When an In atom (bonded to 6 O; 3.84 Å from the defect) at an O vacancy (charge +2; the missing O was bonded to 1 In, 1 Ga and 2 Zn; nearest metals Zn at 1.9 Å, Ga at 2.1 Å, Zn at 2.5 Å, In at 3.0 Å and Ga at 3.1 Å) in glassy InGaZnO₄ is calculated with r²SCAN (remark: not checked against measurements; a learned potential made the glass; without the cell's charged background, about 0.2 eV higher per unit of positive charge; with the core hole its sign may differ), the initial-state In 1s binding-energy shift (relative to its element's mean in the defect-free film) is -0.18 eV and the initial-state In 1s binding-energy shift (relative to the same atom without the defect) is 0.29 eV.